Calculated properties

With harmonic transition-state theory on optB88-vdW//rev-vdW-DF2, we obtain for the reaction CH3NH2* → CH2NH2* + H* on Al-terminated Al3Ti(110) (remark: the same calculation in rev-vdW-DF2 missed its lab check on barriers; a lower minimum than the products' lies just after the saddle) a log10 of the site-normalized backward rate constant in s⁻¹ at unit coverages, 300 °C of 1.7.
With harmonic transition-state theory on RPBE//rev-vdW-DF2, we obtain for SiH₃I(ads) → SiH₂I(ads) + H(ads) on Ni-terminated δ-Ni₂Si(100) (axes b < a < c) (remark: a pose with a barely broken bond is lower; it probably has a faster way to split) a log10 of the site-normalized backward rate constant in s⁻¹ at unit coverages, 300 °C of 10.5.
With harmonic transition-state theory on r2SCAN+rVV10//rev-vdW-DF2, we obtain for the reaction CHCHCHCHCO* + O* → CCHCHCHCO* + OH* on the Co(0001) surface (remark: the same calculation in rev-vdW-DF2 missed its lab check on barriers; its magnetic state may differ from rev-vdW-DF2's) a log10 of the site-normalized backward rate constant in s⁻¹ at unit coverages, 300 °C of 5.2.
With harmonic transition-state theory on RPBE//rev-vdW-DF2, we obtain for acetylacetonate ligand transfer to the Al/Rh-terminated RhAl(110) surface (Al(C₂H₅)₂(acac)* → Al(C₂H₅)₂* + acac*) (acac: acetylacetonate) (remark: only an estimate, as no saddle converged) a log10 of the site-normalized backward rate constant in s⁻¹ at unit coverages, 300 °C of 7.7 and a log10 of the reaction probability per gas-surface collision at 300 °C of -23.4.
With harmonic transition-state theory on RPBE//rev-vdW-DF2, we obtain for the reaction SiClI3* → SiI3* + Cl* on Si-terminated tetragonal MoSi2(112) (remark: the barrier may be far too high, as the path may not begin at the reactant's lowest pose; DFT didn't follow the whole path; an earlier saddle may be higher) a log10 of the site-normalized backward rate constant in s⁻¹ at unit coverages, 300 °C of 1.1 and a log10 of the reaction probability per gas-surface collision at 300 °C of -5.4.
With harmonic transition-state theory on rev-vdW-DF2, we obtain for the reaction NbCp(CO)4* + H* → Nb(CO)4* + CpH* on Si-terminated NbSi2(10-12) (remark: this method missed its lab check on barriers; the surface itself rearranges; the saddle is only one stage's, and another may be higher; the barrier may be far too high, as the path may not begin at the reactant's lowest pose; DFT didn't follow the whole path) a log10 of the site-normalized backward rate constant in s⁻¹ at unit coverages, 300 °C of -7.3.
Calculations on SiBrCl₃* → SiCl₃* + Br* on Si-terminated TiSi(210) (b < c < a) with harmonic transition-state theory on RPBE//rev-vdW-DF2 yield a log10 of the site-normalized backward rate constant in s⁻¹ at unit coverages, 300 °C of -2.7 and a log10 of the reaction probability per gas-surface collision at 300 °C of -9.9.
With harmonic transition-state theory on RPBE//rev-vdW-DF2, we obtain for the reaction Ti(CH3)2* + H* → Ti(CH3)* + CH4* on Si-terminated C49-TiSi2(021) (axes a < c < b) (remark: the barrier may be far too high, as the path may not begin at the reactant's lowest pose; the path may not begin at the reactant's pose) a log10 of the site-normalized backward rate constant in s⁻¹ at unit coverages, 300 °C of -1.8.